Calculated properties

DFT-r2SCAN predicts that a neutral vacancy on the Co sublattice (V_Co) (next to 6 Al and 6 Co) in rhombohedral intermetallic Co2AgAl2 [R3m, #160] (35-atom supercell) has an electronic density of states near the Fermi level (within about 0.4 eV) of 0.533 states/eV per atom, a spin polarisation of the electronic states near the Fermi level of -35.84 %, a net spin magnetization integrated over the cell of 16.66 μB and a largest atomic spin magnetic moment of 1.669 μB. OFR2 gives trigonal intermetallic NbWCo4 [P-3m1, #164] an electronic density of states near the Fermi level (within about 0.4 eV) of 1.494 states/eV per atom. optB88-vdW predicts that TaNi2Ge3 [P4/mmm] has an electronic density of states near the Fermi level (within about 0.4 eV) of 0.623 states/eV per atom. HSEsol gives neutral interstitial C (C_i) in hexagonal Hf4GeC2S [P-6m2, #187] (32-atom supercell) an electronic density of states near the Fermi level (within about 0.4 eV) of 0.211 states/eV per atom. DFT-PBEsol predicts that Ni-site Au (Au_Ni) in tetragonal intermetallic Ag3Cu2NiSn2 [P-4m2, #115] (sublattice concentration 1/4) has an electronic density of states near the Fermi level (within about 0.4 eV) of 0.326 states/eV per atom. DFT-HSE06 gives a neutral Sn-on-Si antisite (Sn_Si) (site 7 of 7) in triclinic Sn8Si7C [P1, #1] (32-atom supercell) an electronic density of states near the Fermi level (within about 0.4 eV) of 0.096 states/eV per atom. r²SCAN+SOC predicts that neutral C in an interstitial position (C_i) in trigonal intermetallic Pd2AuAgSn4 [P-3m1, #164] (32-atom supercell) has an electronic density of states near the Fermi level (within about 0.4 eV) of 0.366 states/eV per atom. DFT-PBEsol gives trigonal intermetallic Ba2Pt4InSn [P-3m1, #164] an electronic density of states near the Fermi level (within about 0.4 eV) of 0.446 states/eV per atom. SOGGA predicts that Cd2Ir2Al3Sn [Cm] has an electronic density of states near the Fermi level (within about 0.4 eV) of 0.340 states/eV per atom and a ΔH_mix relative to CdIrSn2 (Cmcm) and CdIrAl2 (Cmcm) of -9.946 meV/atom. N12 predicts that trigonal intermetallic La3Rh2CuIn3 [P31m, #157] has an electronic density of states near the Fermi level (within about 0.4 eV) of 0.692 states/eV per atom. DFT-PBEsol gives Au-site Ag (Ag_Au) (next to 6 Au and 6 Pd) in trigonal intermetallic Pd2Au7 [P-31m, #162] (sublattice concentration 1/21) an electronic density of states near the Fermi level (within about 0.4 eV) of 0.362 states/eV per atom. DFT-r2SCAN gives W-site In (In_W) in cubic tungsten oxide (WO2) [Fm-3m, #225] (sublattice concentration 1/8) an electronic density of states near the Fermi level (within about 0.4 eV) of 1.061 states/eV per atom. DFT-HSE06 predicts that Sc-site Zr (Zr_Sc) in tetragonal scandium boride (ScB4) [P4/mbm, #127] (sublattice concentration 1/8) has an electronic density of states near the Fermi level (within about 0.4 eV) of 0.103 states/eV per atom. DFT-r2SCAN predicts that Zn-site Cd (Cd_Zn) in tetragonal titanium zinc antimonide (Ti2ZnSb3) [P-4m2, #115] (sublattice concentration 1/4) has an electronic density of states near the Fermi level (within about 0.4 eV) of 0.614 states/eV per atom. PBEsol+SOC predicts that γ′-TiCo3 has an electronic density of states near the Fermi level (within about 0.4 eV) of 1.221 states/eV per atom, a largest atomic spin magnetic moment of 1.040 μB and a maximum absolute site-resolved orbital moment m_orb of 0.057 μB. DFT-HSE06 gives Ga-site Hg (Hg_Ga) (site 1 of 3) in tetragonal intermetallic Ca4MgGa3 [P4/mmm, #123] (sublattice concentration 1/12) an electronic density of states near the Fermi level (within about 0.4 eV) of 0.381 states/eV per atom. DFT-PBEsol gives W-site Cr (Cr_W) in δ-WN (sublattice concentration 1/18) an electronic density of states near the Fermi level (within about 0.4 eV) of 0.501 states/eV per atom, a spin polarisation of the electronic states near the Fermi level of 1.49 %, a net spin magnetization integrated over the cell of 1.898 μB and a largest atomic spin magnetic moment of 1.765 μB. DFT-PBEsol gives a neutral Ga-on-Ru antisite (Ga_Ru) in cubic intermetallic RuPdGa2 [Fm-3m, #225] (32-atom supercell) an electronic density of states near the Fermi level (within about 0.4 eV) of 0.454 states/eV per atom. GAM predicts that hexagonal intermetallic Ta2VCo3 [P6_3/mmc, #194] has an electronic density of states near the Fermi level (within about 0.4 eV) of 1.268 states/eV per atom. DFT-PBEsol gives a neutral Ni-on-vanadium antisite (Ni_V) in tetragonal intermetallic VNi6In [P4/mmm, #123] (32-atom supercell) an electronic density of states near the Fermi level (within about 0.4 eV) of 1.009 states/eV per atom, a spin polarisation of the electronic states near the Fermi level of -11.12 %, a net spin magnetization integrated over the cell of 2.066 μB and a largest atomic spin magnetic moment of 0.553 μB. BEEF-vdW gives CuAuSn8 [C222] an electronic density of states near the Fermi level (within about 0.4 eV) of 0.449 states/eV per atom. DFT-r2SCAN gives triclinic cobalt aluminum germanide (Co7Al11Ge) [P1, #1] (middle dopant pair) an electronic density of states near the Fermi level (within about 0.4 eV) of 0.466 states/eV per atom and a binding energy Eb of the defect pair (negative for attraction) of 0.250 eV. DFT-r2SCAN gives C-site Cl (Cl_C) (site 1 of 2) in rhombohedral Ti5C4O [R-3m, #166] (sublattice concentration 1/16) an electronic density of states near the Fermi level (within about 0.4 eV) of 0.310 states/eV per atom. HSE12 predicts that HfTi5In6 [Immm] has an electronic density of states near the Fermi level (within about 0.4 eV) of 0.449 states/eV per atom.